DFT results

r2SCAN meta-GGA run on Ca3U2PuN6 in C2/m finished: plasma energy ħω_p = 1.24 eV, root mean square (RMS) electron velocity on the Fermi surface = 1.55 ×10⁵ m/s, ρ·λ = 57.9 ×10⁻¹⁶ Ω m², smallest principal plasma frequency = 1.02 eV, maximum Drude plasma frequency = 1.35 eV, electrical resistivity times electron mean free path (ρ·λ) for transport along the best axis = 40.5 ×10⁻¹⁶ Ω m²
r2SCAN meta-GGA run on Ni2HfLa in P4/mmm finished: ρλ figure of merit along the worst transport axis = 14.6 ×10⁻¹⁶ Ω m²
r2SCAN meta-GGA run on MoW2Ta in Immm finished: hyperbolic bandwidth = 0.00 eV, ⟨ε_2^inter⟩ (800–2500 nm) = 33
r2SCAN meta-GGA run on PtPd2CuO6 in Cmmm finished: magnetization = 0.093 T, spin polarization P at the Fermi energy = -36 %
r2SCAN+rVV10 run on KPCl6 in F-43m finished: valence-band separation E_v1 − E_v2 = 0.00 eV
r2SCAN shifted to the HSE06 gap + SOC run on Pb2AgBr5 in C2/c finished: refractive index along the b axis at 589 nm = 2.50, refractive index n at 36° from [100] (λ = 589 nm) = 2.55, n (λ = 589 nm, E at 30° to c) = 2.63
r2SCAN+rVV10 run on C7H8S in P21/c finished: ratio of bulk to shear moduli (K/G) = 1.87, P-wave velocity V_P = 3.76 km s⁻¹, transverse speed of sound = 2.10 km s⁻¹, average elastic wave velocity v_m = 2.34 km s⁻¹, θ_Debye = 329 K, minimal lattice thermal conductivity (k_min) = 0.99 W/(m·K)
r2SCAN meta-GGA run on Rh3Y2La2 in I213 finished: ε_2 at 3 eV excluding the intraband (Drude) term = 18, ε_2 at 5 eV excluding the intraband (Drude) term = 6.7
r2SCAN+U run on NiBa4SbO8 in Cmmm finished: energy offset ΔE to the next same-spin valence band = 0.00 eV
r2SCAN+rVV10 run on Sn2InNaBr8 in P2/m finished: nearest-neighbour In–Br distance = 2.67 angstrom, nearest-neighbour Sn–Br distance = 2.84 angstrom, nearest-neighbour Na–Br distance = 2.88 angstrom
r2SCAN+U+rVV10 run on V5MnI12 in C2/m finished: nearest-neighbour V–I distance = 2.86 angstrom, nearest-neighbour Mn–I distance = 2.91 angstrom
r2SCAN meta-GGA run on TaCoNi14 in Amm2 finished: magnitude of C_Q(Co) = 14.5 MHz, highest NQR transition frequency for Co = 3.09 MHz
r2SCAN+rVV10 run on In4Sb3As in P-43m finished: real part of the relative permittivity at 633 nm = 13, imaginary part of the dielectric function at 633 nm = 11
r2SCAN meta-GGA run on ZrPu4O10 in R-3m finished: energy above the ground-state hull = 29 meV/atom, cohesive energy per atom = 6.72 eV atom⁻¹, density ρ = 10.68 g/cm3
r2SCAN+rVV10 run on C3H6O2 in P21/c finished: nearest-neighbour H–O distance = 1.01 angstrom, nearest-neighbour C–H distance = 1.09 angstrom, nearest-neighbour C–O distance = 1.23 angstrom
r2SCAN+rVV10 run on CoTi4Te8 in C2/m finished: n(Te 5p) per atom summed over filled states = 4.4, normalized first moment of the occupied Te 5p projected density of states about E_F = -3.30 eV
r2SCAN+rVV10 shifted to the HSE06 gap run on BiIn3Se6 in P21/m finished: computed offset of the absorption onset above the band gap = 0.26 eV, lowest photon energy with direct absorption coefficient α_dir ≥ 10 μm⁻¹ = 2.29 eV, linear absorption coefficient (direct transitions, 589 nm) = 4.5 per μm, limiting efficiency of a 0.5-micrometre-thick solar cell based on the direct absorption spectrum = 22.3 %
r2SCAN meta-GGA run on NaSbS2 in C2/m finished: electric field gradient V_zz at Na = -0.66 ×10²¹ V/m², η_Q(Na) = 0.68, magnitude of C_Q(Na) = 1.67 MHz, highest NQR transition frequency for Na = 0.898 MHz, electric field gradient V_zz at Sb = -24.3 ×10²¹ V/m², η_Q(Sb) = 0.07
HSE06 hybrid DFT run on CsCaTiF6 in C2/m finished: computed lowest direct bandgap = 3.37 eV
r2SCAN meta-GGA run on PtLaAs in P63/mmc finished: reflectivity at 450 nm = 37 %, reflectivity at 550 nm = 42 %, reflectivity at 633 nm = 39 %, reflectivity at 650 nm = 39 %
r2SCAN meta-GGA run on Pd6NbTa in Pmm2 finished: magnitude of C_Q(Nb) = 41.8 MHz, highest NQR transition frequency for Nb = 6.96 MHz
r2SCAN+rVV10 run on Bi2La7SbN2 in I4/mmm finished: ε_2 at 0.5 eV excluding the intraband (Drude) term = 40, ε_2 at 0.75 eV excluding the intraband (Drude) term = 31, ε_2 at 1 eV excluding the intraband (Drude) term = 22, ε_2 at 1.25 eV excluding the intraband (Drude) term = 14, ε_2 at 1.5 eV excluding the intraband (Drude) term = 8.2, ε_2 at 2 eV excluding the intraband (Drude) term = 6.2
r2SCAN meta-GGA run on Al2GaRh5 in Pbam finished: plasma energy ħω_p = 2.82 eV, root mean square (RMS) electron velocity on the Fermi surface = 2.68 ×10⁵ m/s, ρ·λ = 17.9 ×10⁻¹⁶ Ω m², smallest principal plasma frequency = 2.21 eV, maximum Drude plasma frequency = 3.31 eV, electrical resistivity times electron mean free path (ρ·λ) for transport along the best axis = 13.6 ×10⁻¹⁶ Ω m²
r2SCAN meta-GGA run on Zn4CuFe in C2/m finished: average Bader volume of Fe = 12.9 Å3, average Bader volume of Cu = 13.0 Å3, average Bader volume of Zn = 13.0 Å3